Computed values

## pyrite-type PbO2, Ir substituting for Pb (Ir_Pb), 1/8 substitution
r²SCAN results
substitution energy: 0.39 eV